First-principles data

r²SCAN+D3(BJ) run on Zr3TiTe8 in R-3m, sheet, 3 layers finished: mean nearest-neighbour (NN) spacing = 2.843 Å, height difference Δz between the highest and lowest atoms = 17.49 Å, average interlayer spacing = 6.947 Å
r2SCAN meta-GGA run on LaRh2B2N in I4/mmm, (100) surface, 3.9 Å film finished: mean nearest-neighbour (NN) spacing = 1.843 Å, film thickness (nucleus to nucleus) = 1.899 Å, minimum interatomic distance = 1.423 Å
r2SCAN meta-GGA run on Cs1 Ga1 H2 in P2_1/m (remark: doubtful) finished: mean nearest-neighbour (NN) spacing = 1.976 Å, avg. distance from Ga to its 2 NNs = 1.647 Å
r2SCAN meta-GGA run on Ir1 Ni1 Y2 (010) surface in Amm2, 7.7 Å thick film finished: mean nearest-neighbour (NN) spacing = 2.619 Å, film thickness (nucleus to nucleus) = 5.917 Å, minimum interatomic distance = 2.379 Å